Relaxed structures from a DFT study of C on Ga's site at the As core of the Lomer edge dislocation in GaAs (F-43m)

They can include metastable forms and reference structures, such as a clean host or a free molecule. Learned potentials proposed many of the starting structures, and made any amorphous part.

The defect in the dipole's cell (As280CGa279, charge +1), relaxed in r2SCAN:
560
Lattice="19.9079 -20.1493 -2.0116 19.9108 20.1493 1.9971 0 0 16.0337" pbc="T T T"
Ga 19.944 -18.005 -0.008
As 22.037 -16.565 -0.009
As 18.065 -16.514 -0.008
Ga 24.428 -12.282 -0.01
Ga 20.435 -12.249 -0.009
Ga 16.537 -12.144 -0.005
Ga 12.602 -12.015 -0.03
As 26.51 -10.881 -0.011
As 18.523 -10.757 -0.007
As 22.449 -10.81 -0.01
As 10.616 -10.672 -0.008
As 14.612 -10.706 -0.021
Ga 8.633 -6.669 -0.002
Ga 12.596 -6.67 -0.005
Ga 16.491 -6.568 -0.006
Ga 20.362 -6.478 -0.008
Ga 24.376 -6.464 -0.008
Ga 28.469 -6.376 -0.012
Ga 32.586 -6.38 -0.013
As 10.614 -5.357 -0.004
As 6.728 -5.22 -0.003
As 14.502 -5.222 -0.005
As 18.349 -5.042 -0.008
As 22.313 -5.029 -0.008
As 26.359 -4.966 -0.011
As 34.697 -4.978 -0.012
As 30.526 -4.85 -0.009
Ga 9.397 -1.234 -0.004
Ga 11.832 -1.235 -0.004
Ga 5.549 -0.82 -0.001
Ga 15.677 -0.821 -0.008
Ga 1.534 -0.742 -0.001
Ga 19.686 -0.744 -0.01
Ga 23.702 -0.711 -0.008
Ga 37.311 -0.702 -0.013
Ga 33.21 -0.62 -0.028
As 28.25 -1.939 1.945
Ga 28.774 2.728 1.926
As 19.554 -19.405 1.997
Ga 18.288 -15.096 1.997
Ga 22.254 -15.14 1.995
As 20.325 -13.671 1.996
As 24.343 -13.734 1.995
As 16.467 -13.526 1.997
Ga 18.524 -9.364 1.997
Ga 22.452 -9.363 1.995
Ga 26.5 -9.39 1.994
Ga 10.617 -9.329 1.999
Ga 14.612 -9.35 1.987
As 8.607 -8.018 1.999
As 12.622 -8.015 1.997
As 16.564 -7.947 1.992
As 20.464 -7.902 1.996
As 24.464 -7.922 1.995
As 28.513 -7.869 1.994
Ga 10.615 -4.026 2.001
Ga 6.846 -3.861 2.002
Ga 14.385 -3.862 1.999
Ga 18.155 -3.629 1.997
Ga 22.126 -3.598 1.995
Ga 26.241 -3.476 1.969
Ga 34.837 -3.517 1.988
Ga 30.534 -3.338 1.983
As 8.791 -2.509 2
As 12.439 -2.51 2
As 5.12 -2.213 2.003
As 16.11 -2.213 1.997
As 20.045 -2.15 1.995
As 24.055 -2.114 1.995
As 36.995 -2.121 1.991
As 32.829 -2.013 1.986
Ga 8.18 1.912 2.001
Ga 13.049 1.912 1.998
Ga 4.049 2.099 2.003
Ga 17.178 2.098 1.997
Ga 21.185 2.142 2.001
Ga 25.115 2.205 2.009
Ga 35.917 2.202 1.992
Ga 32.239 2.675 1.974
As 10.616 3.109 1.999
As 6.236 3.47 2.001
As 14.994 3.467 1.998
As 19.098 3.582 1.998
As 23.063 3.633 2
As 26.747 3.941 2.002
As 34.267 3.921 1.988
As 30.524 4.288 2.006
Ga 8.6 7.719 2
Ga 12.638 7.717 1.998
Ga 16.72 7.861 1.996
Ga 20.717 7.892 1.992
Ga 24.63 7.973 1.971
Ga 28.513 8.181 2.005
As 10.619 9.244 2
As 14.638 9.263 1.998
As 18.701 9.329 1.995
As 22.638 9.369 1.981
As 26.506 9.471 1.991
Ga 24.647 13.589 1.994
Ga 16.772 13.676 1.998
Ga 20.781 13.668 1.995
As 18.829 15.118 1.996
As 22.788 15.112 1.995
As 29.276 1.356 3.945
Ga 19.95 -18.004 4
As 22.041 -16.564 4
As 18.072 -16.513 4
Ga 24.43 -12.28 3.999
Ga 20.438 -12.246 4.001
Ga 16.539 -12.148 4.002
Ga 12.628 -11.977 4.004
As 26.51 -10.878 3.999
As 18.525 -10.758 4.002
As 22.453 -10.806 4.001
As 10.615 -10.672 4.005
As 14.634 -10.682 4.003
Ga 8.634 -6.675 4.005
Ga 12.597 -6.674 4.003
Ga 16.486 -6.578 4.002
Ga 20.364 -6.477 3.999
Ga 24.387 -6.447 3.991
Ga 28.472 -6.365 3.994
Ga 32.584 -6.371 3.993
As 10.615 -5.362 4.004
As 6.729 -5.225 4.005
As 14.502 -5.224 4.003
As 18.345 -5.047 4
As 22.315 -5.025 3.999
As 34.697 -4.971 3.994
As 26.372 -4.941 3.983
As 30.526 -4.837 3.989
Ga 9.398 -1.234 4.003
Ga 11.832 -1.236 4.004
Ga 5.553 -0.82 4.006
Ga 15.674 -0.822 4.001
Ga 1.542 -0.743 4.007
Ga 19.684 -0.746 4
Ga 23.719 -0.697 4
Ga 37.328 -0.701 3.995
Ga 27.818 -0.608 3.992
Ga 33.237 -0.617 3.994
As 7.748 0.531 4.006
As 13.48 0.531 4.002
As 3.676 0.696 4.008
As 17.552 0.694 4.001
As 21.58 0.742 4.002
As 25.617 0.817 4.003
As 35.43 0.815 3.995
As 31.758 1.342 3.984
Ga 10.616 4.635 4.004
Ga 6.4 4.912 4.006
Ga 14.831 4.91 4.002
Ga 18.883 5.007 4.001
Ga 22.846 5.052 4.003
Ga 26.675 5.314 4.011
Ga 34.364 5.297 3.995
Ga 30.519 5.587 4.014
As 8.58 6.216 4.005
As 12.652 6.215 4.003
As 16.796 6.411 4.002
As 20.813 6.474 4.001
As 24.662 6.629 3.999
As 28.511 6.841 4.003
As 32.531 6.833 3.996
Ga 10.618 10.749 4.004
Ga 14.647 10.754 4.002
Ga 18.696 10.777 4
Ga 22.626 10.774 3.989
Ga 26.515 10.818 3.998
As 16.685 12.217 4.002
As 20.683 12.237 3.995
As 24.566 12.217 3.996
As 12.633 12.275 4.004
Ga 19.019 16.548 4.001
Ga 22.984 16.524 4
As 21.094 18.001 4.001
As 19.553 -19.405 6.004
Ga 18.288 -15.096 6.004
Ga 22.255 -15.141 6.004
As 20.324 -13.672 6.005
As 24.343 -13.735 6.003
As 16.467 -13.526 6.007
Ga 18.525 -9.362 6.005
Ga 22.459 -9.353 6.003
Ga 26.501 -9.384 6.002
Ga 30.526 -9.395 6.001
Ga 10.618 -9.329 6.009
Ga 14.613 -9.349 6.018
As 8.607 -8.017 6.012
As 12.623 -8.015 6.009
As 16.566 -7.945 6.012
As 20.466 -7.899 6.004
As 24.473 -7.906 6.003
As 28.513 -7.861 6.002
Ga 10.615 -4.026 6.007
Ga 6.846 -3.861 6.007
Ga 14.384 -3.862 6.006
Ga 18.153 -3.631 6.003
Ga 22.126 -3.594 6.003
Ga 26.227 -3.505 6.002
Ga 34.837 -3.518 6
Ga 30.534 -3.353 6.001
As 8.791 -2.509 6.007
As 12.439 -2.511 6.008
As 5.121 -2.213 6.01
As 16.108 -2.214 6.005
As 20.042 -2.152 6.003
As 24.056 -2.115 6.003
As 36.998 -2.121 5.998
As 28.231 -2.005 6.002
As 32.832 -2.017 6
Ga 8.181 1.912 6.01
Ga 13.047 1.911 6.006
Ga 4.053 2.099 6.011
Ga 17.175 2.097 6.005
Ga 21.182 2.144 6.004
Ga 25.116 2.206 6.004
Ga 35.926 2.205 5.998
Ga 28.786 2.68 6.002
Ga 32.253 2.672 6
As 10.615 3.109 6.008
As 6.238 3.47 6.01
As 14.991 3.468 6.007
As 19.094 3.583 6.005
As 23.061 3.635 6.004
As 26.764 3.927 6.003
As 34.275 3.923 6
As 30.521 4.269 6.002
Ga 8.599 7.722 6.009
Ga 12.634 7.72 6.008
Ga 16.711 7.865 6.007
Ga 20.703 7.898 6.005
Ga 24.595 8.011 6.004
Ga 28.508 8.182 6.003
As 10.617 9.247 6.009
As 14.632 9.267 6.008
As 18.69 9.335 6.007
As 22.61 9.394 6.004
As 26.5 9.475 6.003
Ga 24.647 13.584 6.003
Ga 16.771 13.679 6.006
Ga 20.785 13.66 6.005
As 18.833 15.113 6.005
As 22.789 15.11 6.004
Ga 19.944 -18.005 8.009
As 22.037 -16.566 8.008
As 18.064 -16.514 8.008
Ga 24.429 -12.28 8.007
Ga 20.436 -12.247 8.008
Ga 16.538 -12.144 8.008
Ga 12.603 -12.015 8.037
As 26.51 -10.878 8.005
As 18.524 -10.756 8.009
As 22.451 -10.807 8.005
As 10.616 -10.672 8.016
As 14.612 -10.706 8.025
Ga 8.634 -6.669 8.012
Ga 12.597 -6.669 8.011
Ga 16.493 -6.567 8.011
Ga 20.365 -6.476 8.008
Ga 24.388 -6.447 8.014
Ga 28.472 -6.365 8.008
Ga 32.584 -6.371 8.008
As 10.615 -5.357 8.012
As 6.728 -5.22 8.013
As 14.503 -5.221 8.012
As 18.351 -5.04 8.01
As 22.316 -5.025 8.007
As 34.696 -4.97 8.006
As 26.372 -4.94 8.021
As 30.526 -4.836 8.013
Ga 9.398 -1.235 8.011
Ga 11.832 -1.236 8.012
Ga 5.553 -0.82 8.014
Ga 15.674 -0.822 8.009
Ga 1.542 -0.743 8.015
Ga 19.684 -0.747 8.008
Ga 23.719 -0.697 8.006
Ga 37.328 -0.701 8.001
Ga 27.818 -0.609 8.012
Ga 33.236 -0.617 8.006
As 7.749 0.531 8.014
As 13.48 0.531 8.01
As 3.676 0.695 8.015
As 17.552 0.694 8.008
As 21.58 0.742 8.006
As 25.617 0.817 8.005
As 35.43 0.814 8
As 31.758 1.342 8.016
Ga 10.616 4.635 8.013
Ga 6.4 4.912 8.014
Ga 14.831 4.91 8.011
Ga 18.883 5.007 8.009
Ga 22.846 5.052 8.006
Ga 26.675 5.313 7.996
Ga 34.364 5.296 8.004
Ga 30.519 5.586 7.99
As 8.58 6.216 8.013
As 12.652 6.215 8.012
As 16.796 6.411 8.011
As 20.813 6.474 8.009
As 24.662 6.629 8.007
As 28.511 6.84 8.003
As 32.531 6.832 8.006
Ga 14.645 10.758 8.012
Ga 18.694 10.779 8.013
Ga 22.626 10.775 8.019
Ga 26.515 10.819 8.009
As 16.683 12.221 8.012
As 20.683 12.238 8.015
As 24.566 12.217 8.01
As 12.632 12.282 8.013
Ga 19.02 16.548 8.009
Ga 22.985 16.524 8.008
As 21.096 18.001 8.008
As 29.276 1.355 8.06
As 19.54 -19.406 10.013
Ga 18.283 -15.099 10.013
Ga 22.251 -15.142 10.012
As 20.32 -13.673 10.012
As 24.341 -13.736 10.011
As 16.469 -13.519 10.014
Ga 18.525 -9.362 10.013
Ga 22.453 -9.363 10.01
Ga 26.5 -9.39 10.01
Ga 10.615 -9.322 10.016
Ga 14.618 -9.338 10.015
As 8.607 -8.01 10.018
As 12.623 -8.012 10.015
As 16.57 -7.939 10.014
As 20.466 -7.9 10.012
As 24.465 -7.922 10.009
As 28.513 -7.869 10.009
Ga 10.615 -4.024 10.017
Ga 6.846 -3.858 10.017
Ga 14.385 -3.86 10.016
Ga 18.156 -3.626 10.014
Ga 22.126 -3.597 10.011
Ga 26.241 -3.476 10.035
Ga 34.836 -3.516 10.012
Ga 30.534 -3.337 10.019
As 8.791 -2.507 10.016
As 12.44 -2.508 10.017
As 5.12 -2.211 10.019
As 16.11 -2.212 10.015
As 20.047 -2.148 10.014
As 24.056 -2.114 10.011
As 36.994 -2.119 10.006
As 32.829 -2.012 10.014
Ga 8.18 1.912 10.018
Ga 13.049 1.911 10.014
Ga 4.049 2.099 10.02
Ga 17.178 2.097 10.012
Ga 21.185 2.142 10.007
Ga 25.115 2.205 9.999
Ga 35.917 2.202 10.004
Ga 32.239 2.675 10.027
As 10.616 3.109 10.017
As 6.236 3.469 10.018
As 14.994 3.467 10.015
As 19.099 3.581 10.013
As 23.063 3.632 10.009
As 26.748 3.94 10.004
As 34.267 3.921 10.011
As 30.524 4.287 9.998
Ga 8.6 7.721 10.017
Ga 12.638 7.719 10.017
Ga 16.719 7.862 10.017
Ga 20.716 7.892 10.017
Ga 24.63 7.973 10.036
Ga 28.513 8.181 10.001
As 10.619 9.246 10.016
As 14.637 9.265 10.016
As 18.701 9.33 10.017
As 22.638 9.369 10.026
As 26.506 9.471 10.015
Ga 24.647 13.589 10.012
Ga 16.769 13.681 10.017
Ga 20.781 13.669 10.015
As 18.829 15.119 10.015
As 22.788 15.113 10.013
As 28.25 -1.938 10.06
Ga 28.774 2.726 10.081
Ga 19.929 -18.005 12.017
As 22.028 -16.566 12.016
As 18.044 -16.516 12.017
Ga 24.429 -12.282 12.015
Ga 20.436 -12.249 12.016
Ga 16.54 -12.142 12.018
Ga 12.621 -11.981 12.02
As 26.51 -10.881 12.014
As 18.526 -10.755 12.018
As 22.45 -10.81 12.015
As 10.618 -10.664 12.021
As 14.628 -10.686 12.019
Ga 8.633 -6.667 12.022
Ga 12.596 -6.669 12.02
Ga 16.491 -6.568 12.019
Ga 20.362 -6.478 12.016
Ga 24.376 -6.463 12.013
Ga 28.469 -6.376 12.014
Ga 32.586 -6.38 12.013
As 10.615 -5.356 12.021
As 6.728 -5.219 12.022
As 14.502 -5.222 12.02
As 18.349 -5.041 12.017
As 22.313 -5.028 12.015
As 26.359 -4.966 12.014
As 34.698 -4.977 12.012
As 30.526 -4.85 12.01
Ga 9.398 -1.233 12.021
Ga 11.832 -1.234 12.022
Ga 5.549 -0.819 12.024
Ga 15.677 -0.82 12.019
Ga 1.533 -0.742 12.024
Ga 19.686 -0.744 12.02
Ga 23.702 -0.711 12.015
Ga 37.311 -0.701 12.011
Ga 33.21 -0.62 12.028
As 7.746 0.532 12.022
As 13.484 0.531 12.018
As 3.669 0.695 12.024
As 17.558 0.694 12.016
As 21.588 0.741 12.012
As 25.597 0.807 12.003
As 35.403 0.816 12.008
As 31.703 1.357 12.05
Ga 10.619 4.634 12.021
Ga 6.399 4.912 12.023
Ga 14.842 4.908 12.02
Ga 18.905 5.001 12.021
Ga 22.879 5.041 12.02
Ga 26.765 5.244 12.044
Ga 34.371 5.305 12.003
Ga 30.471 5.527 12.028
As 8.581 6.215 12.021
As 12.659 6.213 12.021
As 16.812 6.406 12.02
As 20.84 6.465 12.021
As 28.519 6.854 12.016
Ga 10.619 10.749 12.021
Ga 14.648 10.754 12.02
Ga 18.697 10.778 12.02
Ga 22.624 10.781 12.018
Ga 26.518 10.823 12.016
As 16.685 12.217 12.019
As 20.681 12.242 12.019
As 24.567 12.219 12.016
As 12.634 12.275 12.02
Ga 22.984 16.526 12.018
Ga 19.017 16.551 12.019
As 21.094 18.002 12.017
Ga 27.783 -0.541 12.091
As 24.727 6.573 12.051
As 32.494 6.783 12.051
As 29.206 1.545 12.289
As 19.541 -19.406 14.022
Ga 18.282 -15.099 14.02
Ga 22.251 -15.142 14.02
As 20.32 -13.674 14.02
As 24.341 -13.736 14.019
As 16.469 -13.519 14.023
Ga 18.524 -9.362 14.023
Ga 22.452 -9.364 14.019
Ga 26.499 -9.392 14.018
Ga 10.615 -9.322 14.026
Ga 14.618 -9.338 14.023
As 8.607 -8.01 14.026
As 12.623 -8.012 14.024
As 16.57 -7.939 14.023
As 20.466 -7.901 14.021
As 24.464 -7.923 14.019
As 28.513 -7.873 14.018
Ga 10.614 -4.024 14.026
Ga 6.845 -3.858 14.026
Ga 14.383 -3.861 14.025
Ga 18.153 -3.629 14.022
Ga 22.119 -3.602 14.02
Ga 26.207 -3.519 14.018
Ga 34.84 -3.527 14.017
Ga 30.535 -3.369 14.018
As 8.79 -2.507 14.025
As 12.438 -2.509 14.026
As 5.119 -2.211 14.028
As 16.108 -2.213 14.023
As 20.043 -2.151 14.021
As 24.047 -2.12 14.02
As 36.991 -2.12 14.015
As 28.213 -2.021 14.018
As 32.823 -2.035 14.017
Ga 8.178 1.911 14.027
Ga 13.066 1.912 14.023
Ga 4.042 2.099 14.028
Ga 17.217 2.098 14.021
Ga 21.276 2.144 14.021
Ga 25.259 2.179 14.02
Ga 35.888 2.201 14.015
C 28.912 2.727 14.023
Ga 32.256 2.685 14.016
As 10.621 3.109 14.025
As 6.232 3.469 14.026
As 15.018 3.465 14.023
As 19.157 3.575 14.022
As 23.19 3.631 14.021
As 27.118 3.736 14.02
As 34.256 3.951 14.016
As 30.351 4.109 14.02
Ga 8.6 7.719 14.025
Ga 12.639 7.717 14.024
Ga 16.721 7.861 14.023
Ga 20.717 7.892 14.021
Ga 24.615 7.994 14.02
Ga 28.514 8.19 14.019
As 10.62 9.243 14.024
As 14.639 9.262 14.023
As 18.701 9.329 14.023
As 22.628 9.382 14.02
As 26.505 9.477 14.02
Ga 24.647 13.589 14.02
Ga 16.772 13.677 14.024
Ga 20.782 13.668 14.022
As 18.829 15.118 14.022
As 22.788 15.113 14.021
As 29.206 1.545 15.75
Ga 27.78 -0.543 15.946
As 7.746 0.531 16.031
As 13.483 0.531 16.029
As 3.67 0.695 16.033
As 17.558 0.694 16.027
As 21.587 0.741 16.03
As 25.597 0.808 16.038
As 35.404 0.815 16.021
As 31.704 1.359 15.984
Ga 10.619 4.634 16.028
Ga 6.399 4.911 16.031
Ga 14.843 4.908 16.026
Ga 18.905 5.001 16.022
Ga 22.879 5.041 16.023
Ga 26.764 5.245 15.996
Ga 34.371 5.305 16.029
Ga 30.471 5.528 16.01
As 8.581 6.215 16.029
As 12.659 6.212 16.027
As 16.812 6.406 16.025
As 20.84 6.465 16.022
As 24.727 6.574 15.989
As 32.495 6.783 15.984
As 28.519 6.854 16.023
Ga 10.62 10.747 16.029
Ga 14.649 10.753 16.027
Ga 18.697 10.777 16.026
Ga 22.624 10.78 16.023
Ga 26.518 10.823 16.024
As 16.686 12.216 16.027
As 20.681 12.241 16.025
As 24.567 12.219 16.023
As 12.634 12.273 16.028
Ga 22.983 16.526 16.025
Ga 19.017 16.55 16.027
As 21.092 18.001 16.025
